DFT results

Task: estimate the rev-vdW-DF2 result for cyclo[CH(CH2CH3)CH2CH2CH2CH2] adsorbed on Ru(10-11).
Answer: maximum C–C bond distance in the adsorbate 1.55 angstrom and C–H bond length in the adsorbate 1.14 angstrom